At the rev-vdW-DF2 level, Mo(110) with adsorbed SiCl3CH3 shows a zero-point energy change on adsorption of 0 eV, a net Bader charge on the adsorbate of -0.11 e, a work function change on adsorption (one adsorbate per 1.12 nm²) of -0.77 eV and a highest harmonic wavenumber of the adsorbate of 3032 cm-1.
According to rev-vdW-DF2, MoO2Cl adsorbed on Si-terminated hexagonal MoSi2(10-11) has a zero-point energy change on adsorption of 0.04 eV, a net Bader charge on the adsorbate of -1.77 e, a work function change on adsorption (one adsorbate per 1.07 nm²) of 0.15 eV and a highest harmonic wavenumber of the adsorbate of 622 cm-1.
At the rev-vdW-DF2 level, cyclo[CH(SiI3)CHCHCHCH] adsorbed on Si-terminated C54-TiSi2(111) shows a zero-point energy change on adsorption of 0.02 eV, a net Bader charge on the adsorbate of -1.09 e, a work function change on adsorption (one adsorbate per 1.36 nm²) of -0.09 eV and a highest harmonic wavenumber of the adsorbate of 3115 cm-1.
According to rev-vdW-DF2, atomic fluorine adsorbed on ruthenium (0001) has a zero-point energy change on adsorption of 0.04 eV, a net Bader charge on the adsorbate of -0.64 e, a work function change on adsorption (one adsorbate per 1.02 nm²) of 0.12 eV and a highest harmonic wavenumber of the adsorbate of 350 cm-1.